GaZn₃AgS₅ [P1] was studied in r2SCAN, where its B0 equals 74 GPa.
InYSe₂ [R-3m] was studied in HSE06, where its calculated VBM–CBM gap equals 1.2 eV.
Within HSE06, Sc₂GeTe₄ [C2/m] is found to have a formation energy from the elements of -1.0 eV atom⁻¹.
Within r2SCAN, SrCaGe [Pnma] is found to have a formation energy from the elements of -0.7 eV atom⁻¹.
BiSbTe3 [R3m] was studied in HSE06, where its calculated VBM–CBM gap equals 0.5 eV.
Within r2SCAN, ScInS3 [Cmc21] is found to have a formation energy from the elements of -1.4 eV atom⁻¹.
BiNd₂O₂ [I4/mmm] was studied in r²SCAN, for the best-conducting or the mean polarisation, where its energy of the first plasmon for the polarisation of highest conductivity or averaged over polarisations equals 2.15 eV.
Within r2SCAN, AlCuGeS₄ [I-4] is found to have an electronic dielectric permittivity εel (r2SCAN meta-GGA) of 5.94.
A (11-26) slab of HfMgBr₆ [R3] was studied in r²SCAN+U, where its surface energy γ equals 0.1 J m⁻².
Hg₂GeSe₄ [I-4] (temperature: 300, mass of: Hg, mass: 112.4) was studied in Boltzmann equation in r²SCAN+rVV10, with Hg's mass set to 112.4, where its wave-like tunneling fraction of the lattice thermal conductivity at room temperature from the Boltzmann transport equation in r2SCAN with the mass of one element altered equals 6.50 %, its r2SCAN BTE 4ph share of heat-carrying phonon scattering at room temperature with mass substitution on one element equals 18.1 %, its Λ50 at room temperature (phonon BTE, r2SCAN, mass of one element changed) equals 46.5 nm, its κL along a at room temperature (BTE, r2SCAN, one element's mass modified) equals 1.62 W/(m·K), its κL along b at room temperature (r2SCAN, phonon BTE, modified mass for one element) equals 1.62 W/(m·K) and its phonon thermal conductivity in the c direction at room temperature from the BTE with r2SCAN force constants and one element assigned a different mass equals 1.09 W/(m·K).
Within r²SCAN+rVV10, a (2 1 1) slab of PbIn₂Se [I-42d] is found to have a surface energy γ of 0.5 J m⁻².
OsW₂B₂ [Pnnm] was studied in r2SCAN, where its mean atomic volume equals 11 Å³/atom.
Within G₀W₀@r²SCAN, SnKO₂ [P2₁/c] is found to have a fast impact-ionisation onset E_onset (electrons, G0W0) of 8.04 eV, a G0W0 onset of fast hole-initiated impact ionisation of 6.4 eV, a G0W0 quasiparticle lifetime of electrons 15 eV above the conduction band minimum of 1.05 fs and a one-shot GW band gap adopted for the impact-ionization rate calculation of 4.27 eV.
Within G₀W₀@r²SCAN, Pt₅Pd₄ [I4/mmm] is found to have a G0W0 quasiparticle lifetime of electrons 2 eV above the Fermi level of 6.0 fs, a hot-electron inelastic mean free path at 2 eV calculated with G0W0 of 7.7 nm, a hot-electron inelastic mean free path at 5 eV calculated with G0W0 of 3.02 nm, an inelastic lifetime τ of 2 eV holes in the G0W0 approximation of 2.1 fs and a hole λ_inel (2 eV, G₀W₀) of 1.0 nm.
Within r2SCAN, a (1 0 0) slab of CuMgY₄ [F-43m] is found to have a surface energy γ of 1.1 J m⁻².
Within r²SCAN+rVV10, Nb5Co [Cmmm] is found to have a net magnetization of 0.1 μB/atom.
Within r²SCAN+rVV10, HoCsTe₂ [R-3m] is found to have a G of 19 GPa and an elastic modulus of 47 GPa.
orthorhombic germanium monosulfide [Pnma] was studied in r²SCAN's bands fitted to HSE06's (with spin-orbit coupling), where its E_CBM − E_VBM of the bands used (HSE06+SOC) equals 1.68 eV.
cristobalite-type BPO4 [I-4] was studied in r²SCAN+rVV10, where its static k value equals 5.
ilmenite-type magnesium metastannate [R-3] was studied in Boltzmann equation in the hybrid HSE06, where its off-diagonal share of the lattice thermal conductivity at room temperature in an HSE06 BTE calculation equals 2.33 %, its anisotropy factor κ_lat(max)/κ_lat(min) at room temperature from the BTE with the HSE06 hybrid functional equals 1.10, its lattice thermal conductivity along the least conductive direction at room temperature (BTE, HSE06) equals 12.02 W/(m·K), its average frequency-normalised phonon broadening at room temperature at the HSE06 level equals 1.4 % and its mean phonon thermal conductivity at room temperature from Boltzmann transport with the HSE06 hybrid functional equals 12.82 W/(m·K). Measurements on MgSnO3 (phase not stated) find a thermal conductivity of 0.0808 W/(cm K) (321.7 K, bulk density 5.18 g/cm3, water absorption 0.26%).
The (110) surface of Al2TeSe2 [I41md] was studied in r²SCAN+rVV10 (remark: perhaps lowered by a distortion), where its surface energy γ equals 0.8 J m⁻².
Within TASK, MgP4 [P21/c] is found to have a calculated energy difference ΔEg between the smallest direct and fundamental band gaps in TASK of 0.12 eV.
CeFe2Ga8 [Pbam] was studied in r2SCAN, where its net magnetization equals 0.0 μB/atom.
WSn₃O₆ [P6₃] was studied in r²SCAN+rVV10, where its B0 equals 39 GPa.